DFT results

[r²SCAN+U and HSE06] MnPtSbO6 in Pc: max. thickness-shear k² = 2.5 %, maximum effective transverse piezoelectric coefficient e_31,f = 0.67 C/m2, maximum piezoelectric energy-harvesting figure of merit (FOM) = 4.3 GPa
[r2SCAN meta-GGA] β-NaCaAlF6: max. thickness-shear k² = 0.1 %, maximum effective transverse piezoelectric coefficient e_31,f = 0.05 C/m2, maximum piezoelectric energy-harvesting figure of merit (FOM) = 0.04 GPa
[r2SCAN meta-GGA] CaAl2As2O7 in R32: max. thickness-shear k² = 1.8 %, maximum effective transverse piezoelectric coefficient e_31,f = 0.34 C/m2, maximum piezoelectric energy-harvesting figure of merit (FOM) = 1.6 GPa
[r2SCAN meta-GGA] chalcopyrite silver aluminium sulfide in I-42d: max. thickness-shear k² = 6.1 %, maximum effective transverse piezoelectric coefficient e_31,f = 0.37 C/m2, maximum piezoelectric energy-harvesting figure of merit (FOM) = 2.0 GPa
[r²SCAN+U+rVV10 and HSE06] ferric chloride in P312: max. thickness-shear k² = 0.0 %, maximum effective transverse piezoelectric coefficient e_31,f = 0.00 C/m2, maximum piezoelectric energy-harvesting figure of merit (FOM) = 0 GPa
[r²SCAN+rVV10 and r²SCAN] Cu3TaTe2Se2 in Cmm2: max. thickness-shear k² = 1.0 %, maximum effective transverse piezoelectric coefficient e_31,f = 0.16 C/m2, maximum piezoelectric energy-harvesting figure of merit (FOM) = 0.37 GPa
[r2SCAN meta-GGA] ZnInGaSe2S2 in C2: max. thickness-shear k² = 1.3 %, maximum effective transverse piezoelectric coefficient e_31,f = 0.23 C/m2, maximum piezoelectric energy-harvesting figure of merit (FOM) = 0.64 GPa
[r2SCAN meta-GGA] Nb2RuPtSn2 in I-42d: max. thickness-shear k² = 5.4 %, maximum effective transverse piezoelectric coefficient e_31,f = 1.34 C/m2, maximum piezoelectric energy-harvesting figure of merit (FOM) = 6.0 GPa
[r2SCAN meta-GGA] NaH2PO4·2H2O in P212121: max. thickness-shear k² = 0.3 %, maximum effective transverse piezoelectric coefficient e_31,f = 0.07 C/m2, maximum piezoelectric energy-harvesting figure of merit (FOM) = 0.1 GPa
[r2SCAN meta-GGA] KBe2(BO3)F2 in R32: max. thickness-shear k² = 0.0 %, maximum effective transverse piezoelectric coefficient e_31,f = 0.04 C/m2, maximum piezoelectric energy-harvesting figure of merit (FOM) = 0.04 GPa
[r²SCAN and HSE06] GaRuSbO6 in P42nm: max. thickness-shear k² = 0.1 %, maximum effective transverse piezoelectric coefficient e_31,f = 0.12 C/m2, maximum piezoelectric energy-harvesting figure of merit (FOM) = 0.12 GPa
[r²SCAN+rVV10 and r²SCAN] Ba4BiPO in I4mm: max. thickness-shear k² = 0.3 %, maximum effective transverse piezoelectric coefficient e_31,f = 0.12 C/m2, maximum piezoelectric energy-harvesting figure of merit (FOM) = 0.1 GPa
[r²SCAN+rVV10 and r²SCAN] Zn3Al2Te6 in R3: max. thickness-shear k² = 0.3 %, maximum effective transverse piezoelectric coefficient e_31,f = 0.08 C/m2, maximum piezoelectric energy-harvesting figure of merit (FOM) = 0.07 GPa
[r2SCAN meta-GGA] Cu2CdGeSe3S in Cm: max. thickness-shear k² = 0.6 %, maximum effective transverse piezoelectric coefficient e_31,f = 0.15 C/m2, maximum piezoelectric energy-harvesting figure of merit (FOM) = 0.2 GPa
[r²SCAN+rVV10 and r²SCAN] Ag2CdSiSe4 in I-42m: max. thickness-shear k² = 3.8 %, maximum effective transverse piezoelectric coefficient e_31,f = 0.30 C/m2, maximum piezoelectric energy-harvesting figure of merit (FOM) = 1.0 GPa
[r²SCAN+rVV10 and r²SCAN] Ag3TaSe4 in P-43m: max. thickness-shear k² = 1.3 %, maximum effective transverse piezoelectric coefficient e_31,f = 0.10 C/m2, maximum piezoelectric energy-harvesting figure of merit (FOM) = 0.2 GPa